Calculated properties

With PET-OMAD-S (machine-learned potential), we obtain for Al2LuLaO6 in R32, no. 155 (+2% isotropic strain within the (0001) plane) an energy relative to the unstrained structure of 11.80 meV/atom and a ⟨σ_∥⟩ (tension positive) of 8.604 GPa. Calculations on SnPbSb2 in R3m, no. 160 (at a pressure of 3 GPa) with PBE+D3(BJ) yield an atomic volume of 34.6 Å³/atom. Calculations on InN in P63/mmc, no. 194 with DFT-PBEsol yield a density of 8.317 g/cc, a mean NN distance of 2.345 angstrom, a lattice parameter a of 3.248 angstrom, a c of 5.629 angstrom and a minimum nearest-neighbour distance for In of 2.345 angstrom. Measurements on InN (wurtzite, P63mc) find a density of 6810 kg/m³ (300 K). With SevenNet-0 (machine-learned potential), we obtain for ordered Hf0.75Zr0.25S2 in P-42m, no. 111 an atomic volume of 20.5 Å³/atom. Calculations on TaMo3 in P4/mmm with AM05 (remark: doubtful: it includes the strain energy of another functional's geometry) yield a configurational energy (Fm-3m ordering taken as zero) of -9.283 meV/atom. Calculations on ReWSe4 in P-6m2, no. 187 (at a pressure of 1 GPa) with PBE+D3(BJ) yield a magnetization M of 0.00 μ_B/atom. Calculations on AlYN2 in I41/amd, no. 141 with DFT-PBE yield a formation energy of -1.20 eV atom⁻¹. Calculations on AuInCu6S4 in R-3, no. 148 (-1.5% isotropic strain within the (10-10) plane) with DFT-PBEsol (remark: doubtful: the cells may differ in a second way, such as a distortion that only some of them made, so their differences needn't come from the stated change) yield an energy relative to the unstrained structure of 0.579 meV/atom and a ⟨σ_∥⟩ (tension positive) of -0.451 GPa.